| Compound | Functional | Remark | E_c − E_F at the interface [eV] | E_F − E_v at the interface [eV] |
|---|---|---|---|---|
| FeGe/Ge(111) metal-semiconductor junction | r²SCAN with HSE06 band edges | - | 0.55 | 0.11 |
| Hf/β-Ga2O3(010) metal-semiconductor junction | r²SCAN with HSE06 band edges | this method failed its lab check | 0.14 | 4.04 |
| La2SiO5(100) (P2_1/c) with a Ni(110) (Fm-3m) overlayer | r²SCAN+rVV10 with HSE06 band edges | this method failed a lab check: a barrier's change between two metals on one substrate | 2.61 | 3.63 |
| MoS2(0001) (P6_3/mmc) with a Nb2B3(010) (Cmcm) overlayer | r²SCAN+rVV10 with HSE06 band edges | this method failed a lab check: a barrier's change between two metals on one substrate | 0.53 | 0.92 |